{"formula": "BaBiO2I", "sg": "Cmcm", "xc": "DFT (PBEsol)", "lowest optical phonon at the zone centre (negative if imaginary) [cm⁻¹]": 55.48}
{"formula": "wurtzite MgS", "sg": "P63mc", "xc": "DFT (PBE)", "lowest optical phonon at the zone centre (negative if imaginary) [cm⁻¹]": 89.24}
{"formula": "CoRu", "sg": "Cmcm", "xc": "PET-OMat-S (machine-learned potential)", "lowest optical phonon at the zone centre (negative if imaginary) [cm⁻¹]": 136.9}
{"formula": "TaSbBr", "case": "free-standing 2D crystal", "xc": "DFT (PBE)", "lowest optical phonon at the zone centre (negative if imaginary) [cm⁻¹]": 74.65}
{"formula": "ZrGeO4 (zirconium orthogermanate)", "sg": "Cmmm", "xc": "PBE+U", "lowest optical phonon at the zone centre (negative if imaginary) [cm⁻¹]": 132.8}
{"formula": "Hf2ZrS6", "sg": "C2/m", "case": "-4.5% (001) biaxial strain", "xc": "PET-OMat-S+D3(BJ) (machine-learned potential)", "lowest optical phonon at the zone centre (negative if imaginary) [cm⁻¹]": 52.55}
{"formula": "InBNSb", "sg": "R3m", "xc": "PET-MAD-S 1.6 (machine-learned potential)", "lowest optical phonon at the zone centre (negative if imaginary) [cm⁻¹]": 82.36}
{"formula": "GeSnSSe", "sg": "Pmm2", "xc": "PET-OMAD-S (machine-learned potential)", "lowest optical phonon at the zone centre (negative if imaginary) [cm⁻¹]": -35.54}